Within r²SCAN, the neutral Ta vacancy in MgPd6Ta (P4/mmm, #123) (32-atom cell, from the pure elements) is found to have a ΔEf of 3.82 eV.
The neutral Sn vacancy in Ga2SnSr5 (Fmmm, #69) (32-atom cell, from the pure elements) was studied in HSE06 (remark: doubtful: it includes the strain energy of another functional's geometry), where its ΔEf equals 2.43 eV.
Within rSCAN, a neutral In vacancy in In2AsBi (P-4m2) (32-atom cell, from the pure elements) (remark: doubtful: it includes the strain energy of another functional's geometry) is found to have a ΔEf of 2.06 eV.
Within r²SCAN+SOC, the neutral Ir vacancy in CaIrLaSr2 (P4/mmm, #123) (30-atom cell, from the pure elements) (remark: doubtful: it includes the strain energy of another functional's geometry) is found to have a ΔEf of 1.01 eV.
Within MACE-MPA-0 (machine-learned potential), a neutral S interstitial in CCuNb2S2 (P3m1, #156) (24-atom cell, from the pure elements) is found to have a ΔEf of 2.41 eV.
The neutral Ag vacancy (site 3 of 3) in Ag5Cu2 (I4/mmm, #139) (35-atom cell, Ag-rich) was studied in PET-MAD-S 1.6 (machine-learned potential), where its ΔEf equals 0.89 eV.
Within HSE06, a neutral In-on-Sn antisite defect in In5SnY2 (Pbam, #55) (32-atom cell, from the pure elements) (remark: doubtful: it includes the strain energy of another functional's geometry) is found to have a ΔEf of -0.03 eV.
The neutral Al vacancy (site 1 of 3) in Al4Ca2PdZn3 (P-4m2, #115) (30-atom cell, from the pure elements) was studied in r²SCAN+SOC (remark: doubtful: it includes the strain energy of another functional's geometry), where its ΔEf equals 1.78 eV.
A neutral Si-on-Ge antisite defect in ordered Ge0.125Si0.875 (Pmma, #51) (32-atom cell, Si-rich) was studied in r²SCAN, where its ΔEf equals 0.03 eV.
Within r²SCAN, the neutral Sn vacancy in Al2O5Sn (Cmcm, #63) (48-atom cell, from the pure elements) is found to have a ΔEf of 11.21 eV.
Within HSE06, the neutral Zr vacancy (11-fold site) in SnZn2Zr5 (Fmmm, #69) (32-atom cell, from the pure elements) (remark: doubtful: it includes the strain energy of another functional's geometry) is found to have a ΔEf of 1.92 eV.
Within LDA, a neutral Ti vacancy (next to 2 In and 10 Ti) in Ti5In (P-62m) (36-atom cell, In-rich) (remark: doubtful: it includes the strain energy of another functional's geometry) is found to have a ΔEf of 2.02 eV.
A neutral Cd-on-Zn antisite defect (next to 3 S and 1 Se) in Cd3S2Se4Zn3 (P3m1, #156) (48-atom cell, from the pure elements) was studied in LDA (remark: doubtful: it includes the strain energy of another functional's geometry), where its ΔEf equals -0.05 eV.
Within PET-OMat-S (machine-learned potential), the neutral Ti vacancy (8-fold site) in In3Ti5 (P63/mcm, #193) (32-atom cell, In-rich) is found to have a ΔEf of 0.98 eV.
The neutral Hg vacancy in Cs2Hg2SnTe4 (P-1, #2) (36-atom cell, from the pure elements) was studied in PBEsol (remark: doubtful: a reported test of magnetic order or of stability may not show what is said of it), where its ΔEf equals 0.73 eV.
A neutral Sc-on-Ir antisite in ScTiIrNi (F-43m) (32-atom cell, from the pure elements) was studied in MACE-MPA-0 (machine-learned potential), where its ΔEf equals 2.99 eV.